According to HSE06 hybrid DFT, intermetallic SrLaIr2Ga2(11-20) surface (space group P-3m1) (4.3 Å thick film) (remark: doubtful) has an electronic density of states near the Fermi level (within about 0.2 eV) of 0.540 states/eV per atom.

According to HSE06 hybrid DFT, the (001) surface of ZrTaSi (space group I4/mmm) (21.9 Å film) has an electronic density of states near the Fermi level (within about 0.2 eV) of 0.432 states/eV per atom.

According to r2SCAN meta-GGA, CCr2La2Si2(100) surface (space group I4/mmm) (7.9 Å thick film) has an electronic density of states near the Fermi level (within about 0.2 eV) of 0.544 states/eV per atom, a spin polarization near the Fermi level of -9.32 % and a maximum local spin moment of 2.131 μB.

According to r2SCAN meta-GGA, intermetallic PtSn4 (space group P4/nbm) (remark: doubtful) has an electronic density of states near the Fermi level (within about 0.2 eV) of 0.408 states/eV per atom.

At the r2SCAN+SOC level, the barium strontium gallium silicide BaSr2Ga2Si2 (space group Immm) shows an electronic density of states near the Fermi level (within about 0.2 eV) of 0.294 states/eV per atom.

According to r2SCAN meta-GGA, a (010) surface slab of silver tin selenide Ag2SnSe3 (approximately 13 Å thick, {110} in cubic notation, with tellurium replacing the outermost selenium) has an electronic density of states near the Fermi level (within about 0.2 eV) of 0.142 states/eV per atom.

At the r2SCAN+rVV10 level, a free-standing 2D crystal of titanium zirconium molybdenum selenide Ti2ZrMoSe8 (space group C2/m) (layer count 1) shows an electronic density of states near the Fermi level (within about 0.2 eV) of 0.263 states/eV per atom, a spin polarization near the Fermi level of 71.79 % and a maximum local spin moment of 1.615 μB.

According to DFT (PBEsol), intermetallic VFe2Pd6(001) surface (space group Fmmm) (11.5 Å thick film) (remark: doubtful) has an electronic density of states near the Fermi level (within about 0.2 eV) of 0.903 states/eV per atom, a spin polarization near the Fermi level of -51.61 % and a maximum local spin moment of 3.049 μB.

According to optB88-vdW, intermetallic Mn2Co3Al(010) surface (space group Cmmm) (17.8 Å thick film) has an electronic density of states near the Fermi level (within about 0.2 eV) of 0.654 states/eV per atom, a spin polarization near the Fermi level of 38.19 % and a maximum local spin moment of 3.111 μB.

According to vdW-DF-cx, GeSY (space group P4/nmm) has an electronic density of states near the Fermi level (within about 0.2 eV) of 0.347 states/eV per atom.

At the DFT-LDA level, the (10-11) surface of Ba2N (space group R-3m) (13.4 Å film) shows an electronic density of states near the Fermi level (within about 0.2 eV) of 0.616 states/eV per atom.

At the DFT (PBEsol) level, a (110) surface slab of intermetallic W2PtPd3 (ca. 9 Å thick, in the ordered crystal's own setting, outermost Pd sites occupied by Ni) shows an electronic density of states near the Fermi level (within about 0.2 eV) of 0.699 states/eV per atom.